First-principles data

methylated amorphous SiO2 (a model of SiOCH), with 2.8 Si-CH3 and 1.4 OH per nm², reaction O-H* + Ru(EtCp)2 → O-Ru(EtCp)* + EtCpH (Ru(EtCp)2 = bis(ethylcyclopentadienyl)ruthenium) at a full inhibitor layer of tris(dimethylamino)(methyl)silane (bound by SiMe(NMe2)3 + H* → SiC5H15N2* + C2H7N; 0.7 per nm²), 1.45 nm² cell by r2SCAN+rVV10 (remark: one patch of a glass that a learned potential made; the slab may have a lower form) → H–C distance between the reacting atoms in the transition state 1.35 Å, Ru–O distance between the reacting atoms in the transition state 2.16 Å, O–H distance between the reacting atoms in the transition state 1.27 Å, shortest of 5 reacting Ru–C distances in the TS geometry 2.16 Å, longest of the 5 reacting Ru–C distances at the transition state 3.00 Å
amorphous Al2O3 film surface with an areal OH density of 7.2/nm², reaction O-H* + AlMe2(OiPr) → O-AlMe(OiPr)* + CH4 (AlMe2(OiPr) = isopropoxodimethylaluminium) at a full inhibitor layer of bis(dimethylamino)dimethylsilane (bound by SiMe2(NMe2)2 + H* → SiC4H12N* + C2H7N; 1.8 per nm²), less one molecule per cell,, 1.11 nm² supercell by r2SCAN+rVV10 (remark: one patch of a glass that a learned potential made; the slab has a lower form) → H–C distance between the reacting atoms in the transition state 1.40 Å, Al–O distance between the reacting atoms in the transition state 1.76 Å, shortest of 3 reacting O–H distances in the TS geometry 0.99 Å, longest of the 3 reacting O–H distances at the transition state 1.75 Å, Al–C distance between the reacting atoms in the transition state 2.11 Å
amorphous HfO2 film surface with an areal OH density of 6.7/nm², reaction O-H* + HfCp2Me2 → O-Hf(C5H5)2Me* + CH4 (HfCp2Me2 = bis(cyclopentadienyl)dimethylhafnium) at a full inhibitor layer of acetic acid (bound by AcOH + OH* → C2H3O2* + H2O; 6.7 per nm²), less one molecule per cell,, 1.19 nm² supercell by r2SCAN+rVV10 (remark: a surface atom is drawn up, over an unknown barrier; an unconfirmed saddle; one patch of a glass that a learned potential made) → H–C distance between the reacting atoms in the transition state 1.45 Å, Hf–O distance between the reacting atoms in the transition state 2.19 Å, O–H distance between the reacting atoms in the transition state 1.18 Å, Hf–C distance between the reacting atoms in the transition state 2.59 Å